[DFT (PBEsol)] NiSrSiN (P4/nmm, No. 129): bulk modulus = 112 GPa